Simulation summary

Crystal  Space group  Theory  Result
Ni₇Co₂Fe₂Mn  #123  PBEsol  DOS within ~0.4 eV of EF 0.948 states/eV per atom; spin polarisation in the vicinity of the Fermi level -20.32 %; highest spin magnetic moment among all atomic sites 3.113 μB
ordered SnSe₁.₅Te₀.₅  #6  N12-SX  calculated maximum gap around the Fermi energy 0.406 eV; calculated occupied-unoccupied gap 0.406 eV